DFT results

CaAu2Al (R-3m); DFT (PBEsol); Debye temperature ΘD from the average sound velocity: 213.3 K
Ir3RhCo4Al8 (P4/mmm); MACE-MPA-0 (machine-learned potential); Debye temperature ΘD from the average sound velocity: 489.9 K
WNi6Cu5 (Cmmm); EAM (force field) (remark: doubtful: it relaxed to a cell whose proportions differ from the given one's by over 8%); Debye temperature ΘD from the average sound velocity: 358.7 K
Ge3Si2C (P3m1); DFT (PBEsol); Debye temperature ΘD from the average sound velocity: 456.4 K
ordered MgSe0.5Te0.5 (R-3m); DFT-LDA; Debye temperature ΘD from the average sound velocity: 346.6 K
MgB2S4 (I4/m); DFT (PBEsol); Debye temperature ΘD from the average sound velocity: 424.9 K
SrPd2As2P2 (Immm); vdW-DF-C09; Debye temperature ΘD from the average sound velocity: 203.3 K
ordered Rh4Ni3Sn0.5Ge0.5 (Cmmm); r2SCAN meta-GGA (remark: doubtful); Debye temperature ΘD from the average sound velocity: 375.8 K
ordered Mg0.4Cd0.2Zn0.4Se (I-4m2); DFT (PBEsol); Debye temperature ΘD from the average sound velocity: 234.2 K
ordered Sr0.5Ca0.5PdP (Pmm2); MACE-MPA-0 (machine-learned potential); Debye temperature ΘD from the average sound velocity: 298.8 K
PtNi2B (Cmcm); r2SCAN meta-GGA; Debye temperature ΘD from the average sound velocity: 349.5 K
Mg8Pd2Sn3 (Cmmm); DFT (PBEsol); Debye temperature ΘD from the average sound velocity: 262.9 K